Computed values

We ran r2SCAN+U on MnNbMoO6 (P42nm) and found that its computed band gap is 0.98 eV.